crystal; case; functional; remark; result
adlayer of atomic Si on Si-terminated C49-TiSi2(021) (axes a < c < b); 1.36 nm² cell; RPBE//rev-vdW-DF2; "not checked against measurements; lies above a mixture of thinner and denser layers in rev-vdW-DF2"; "average formation energy per adsorbate at a coverage of 5.9 nm⁻², relative to gas-phase SiH4 and H2 -0.07 eV; average formation energy per adsorbate at a coverage of 7.4 nm⁻², relative to gas-phase SiH4 and H2 0.00 eV; average formation energy per adsorbate at a coverage of 9.6 nm⁻², relative to gas-phase SiH4 and H2 0.02 eV; average formation energy per adsorbate at a coverage of 11.1 nm⁻², relative to gas-phase SiH4 and H2 0.03 eV"
an adlayer of atomic B on Mo(111); 1.2 nm² cell; r2SCAN+rVV10//rev-vdW-DF2; the surface itself rearranges; average formation energy per adsorbate at a coverage of 14.1 nm⁻², relative to gas-phase BH3 and H2 -1.79 eV